Computed values

We ran DFT-HSE06 on model 2 of the a-SiO₂/a-InGaZnO₄ interface with a nearby O vacancy and added H (depth in a-InGaZnO₄ = 1.2 Å, relative to interface 1) (remark: one site in one model; the defect moves or rebonds away from this site; a nearby site is lower; a lower structure may be missing; the passivant doesn't stay bonded at the defect; an unsure charge correction; its depth differs with its charge; not checked against measurements) and found that its binding energy (positive if bound) relative to interstitial H 5.0 Å into the amorphous InGaZnO₄, Fermi level at the VBM of amorphous InGaZnO₄ is 0.88 eV and its binding energy relative to interstitial H 5.0 Å into amorphous InGaZnO₄, bound positive, Fermi level at the amorphous InGaZnO₄ conduction band edge is 0.88 eV.